Calculated properties

When CsCdAuS2 [Cmme] (on the r2SCAN+rVV10 structure) is calculated with LAK, the theoretical lowest direct bandgap is 2.97 eV.